First-principles data

- Ge₅SiN₈ (I-4), neutral Cu in an interstitial position (Cuᵢ), relative to the pure elements, supercell of 28 atoms: WC (remark: doubtful: it includes the strain energy of another functional's geometry) formation energy 5.66 eV
- InGaPAs (R3m), neutral H in an interstitial position (Hᵢ), -0.75% biaxial epitaxial strain on (0001) (ordered-phase indexing), 28-atom simulation cell, elemental phases as reference: PBE+D3(BJ) (remark: doubtful: it includes the strain energy of another functional's geometry) formation energy 1.49 eV
- MgCdSe₂ (R3m), neutral Cd antisite on the Mg site (CdMg), relative to the pure elements, supercell of 28 atoms: r²SCAN formation energy 1.40 eV
- ZnAlInSe4 (I-4), neutral Al-on-In antisite, 35-atom cell, from the pure elements: PBE+D3(BJ) (remark: doubtful: it includes the strain energy of another functional's geometry) formation energy -0.69 eV
- Mg5In (P-62m), neutral Mg vacancy (next to 3 In and 9 Mg), 36-atom cell, Mg-rich: GGA-PBE (remark: doubtful: it includes the strain energy of another functional's geometry) formation energy 0.29 eV
- VGe₃ (Pm-3n), neutral missing vanadium atom (Va_V), 32-atom cell, Ge-rich growth conditions: GGA-PBE (remark: doubtful: it includes the strain energy of another functional's geometry) formation energy 1.72 eV
- Sc2AlN3 (Immm), neutral Sc vacancy, 30-atom cell, from the pure elements: GGA-PBE formation energy 8.63 eV
- Cu3Au-type Pt₃Zn, neutral Pt antisite on the Zn site (PtZn), 32-atom cell, Pt-rich growth conditions: GGA-PBEsol formation energy 0.00 eV
- YTiGe (P4/nmm), neutral native Y interstitial (Yᵢ), relative to the pure elements, supercell of 24 atoms: GGA-PBE (remark: doubtful: it includes the strain energy of another functional's geometry) formation energy 3.94 eV
- Ge₇Si₃ (R3m), neutral missing Si atom (VSi) (site 3 of 3), 30-atom cell, Ge-rich growth conditions: GGA-PBEsol (remark: doubtful) formation energy 2.52 eV
- SnGe₁₅ (P3m1), neutral missing Ge atom (VGe) (site 1 of 15), 48-atom cell, Sn-rich growth conditions: r²SCAN (remark: doubtful) formation energy 2.63 eV
- H4NF (P63mc), neutral F vacancy, 36-atom cell, from the pure elements: r²SCAN formation energy 6.09 eV